Within HISS, CrO2S3Sb2 (space group I4/mmm, no. 139) (ferromagnetic (101) sheets with alternating magnetization) (remark: doubtful: it includes the strain energy of another functional's geometry) is found to have a total energy with respect to the ferromagnetically initialized calculation of 35.93 meV per Cr atom.
CrPd8 (space group I4/mmm, no. 139) (without spin polarization) was studied in LDA (remark: doubtful: it includes the strain energy of another functional's geometry), where its total energy with respect to the ferromagnetically initialized calculation equals 246.1 meV per Cr atom.
Cr2Hf3In3 (space group Immm, no. 71) (without spin polarization) was studied in vdW-DF-cx (remark: doubtful: it includes the strain energy of another functional's geometry), where its total energy with respect to the ferromagnetically initialized calculation equals 98.12 meV per Cr atom.
CrNbO6Sr2 (space group Fm-3m, no. 225) (ferromagnetic (001) sheets with alternating magnetization) was studied in r2SCAN (remark: doubtful), where its total energy with respect to the ferromagnetically initialized calculation equals -37.30 meV per Cr atom.
Within HSEsol, CsRbMgCrH6 (space group P3m1) (spins alternating (10-10) planes) (remark: doubtful: it includes the strain energy of another functional's geometry) is found to have a total energy with respect to the ferromagnetically initialized calculation of -2.12 meV per Cr atom.
CrF6Pt (space group P-1, no. 2) (ferromagnetic (001) sheets with alternating magnetization) was studied in SOGGA (remark: doubtful: it includes the strain energy of another functional's geometry), where its total energy with respect to the ferromagnetically initialized calculation equals 165.7 meV per Cr atom.
Cs2PbCrCl6 (space group Fm-3m) (no spin) was studied in LDA (remark: doubtful: it includes the strain energy of another functional's geometry), where its total energy with respect to the ferromagnetically initialized calculation equals 1667 meV per Cr atom.
Within vdW-DF-cx, Al4Cr (space group I4/m, no. 87) (ferromagnetic (110) sheets with alternating magnetization) (remark: doubtful: it includes the strain energy of another functional's geometry) is found to have a total energy with respect to the ferromagnetically initialized calculation of 15.89 meV per Cr atom.
AgCr3Se8 (space group C2/m, no. 12) (without spin polarization) was studied in r2SCAN+rVV10 (remark: doubtful: it includes the strain energy of another functional's geometry), where its total energy with respect to the ferromagnetically initialized calculation equals 675.6 meV per Cr atom.
Within r2SCAN, Br2CrFGa (space group P4/mmm, no. 123) (without spin polarization) (remark: doubtful: it includes the strain energy of another functional's geometry) is found to have a total energy with respect to the ferromagnetically initialized calculation of 2948 meV per Cr atom.
Within r2SCAN, O3-lithium chromite (ferromagnetic (10-11) sheets with alternating magnetization) (remark: doubtful: it includes the strain energy of another functional's geometry) is found to have a total energy with respect to the ferromagnetically initialized calculation of -45.90 meV per Cr atom.
Cr2La3N6 (space group I4/mmm, no. 139) (ferromagnetic (110) sheets with alternating magnetization) was studied in AM05 (remark: doubtful: it includes the strain energy of another functional's geometry), where its total energy with respect to the ferromagnetically initialized calculation equals -10.36 meV per Cr atom.
Within PBEsol, Rb2AgCrI6 (space group P-3m1) (no spin) is found to have a total energy with respect to the ferromagnetically initialized calculation of 1757 meV per Cr atom.
Within WC, CrAu6In (space group P4/mmm) (no spin) (remark: doubtful: it includes the strain energy of another functional's geometry) is found to have a total energy with respect to the ferromagnetically initialized calculation of 1579 meV per Cr atom.
CrF6Hf (space group I4/mmm, no. 139) (ferromagnetic (101) sheets with alternating magnetization) was studied in PBEsol+U (remark: doubtful: it includes the strain energy of another functional's geometry), where its total energy with respect to the ferromagnetically initialized calculation equals 0.04 meV per Cr atom.
Within HSE06, CrZn3 (space group I4/mmm, no. 139) (ferromagnetic (001) sheets with alternating magnetization) (remark: doubtful: it includes the strain energy of another functional's geometry) is found to have a total energy with respect to the ferromagnetically initialized calculation of 67.82 meV per Cr atom.
Within optPBE-vdW, LuCrO4 (space group I41/amd) (no spin) (remark: doubtful: it includes the strain energy of another functional's geometry) is found to have a total energy with respect to the ferromagnetically initialized calculation of 176.9 meV per Cr atom.
Within TPSS, Ag2CrPd9 (space group P4/mmm, no. 123) (without spin polarization) (remark: doubtful: it includes the strain energy of another functional's geometry) is found to have a total energy with respect to the ferromagnetically initialized calculation of 736.7 meV per Cr atom.
Within PBEsol, BaAgCrTe3 (space group P21/m) (no spin) is found to have a total energy with respect to the ferromagnetically initialized calculation of 1222 meV per Cr atom.
CrN6Nb3Zr2 (space group P3m1, no. 156) (without spin polarization) was studied in WC (remark: doubtful: it includes the strain energy of another functional's geometry), where its total energy with respect to the ferromagnetically initialized calculation equals 214.8 meV per Cr atom.
Within HSE06, CrHfNaTe4 (space group Cm, no. 8) (ferromagnetic (001) sheets with alternating magnetization) (remark: doubtful: it includes the strain energy of another functional's geometry) is found to have a total energy with respect to the ferromagnetically initialized calculation of -14.31 meV per Cr atom.
beta-CrPO4 (space group Cmcm) (no spin) was studied in WC (remark: doubtful: it includes the strain energy of another functional's geometry), where its total energy with respect to the ferromagnetically initialized calculation equals 1406 meV per Cr atom.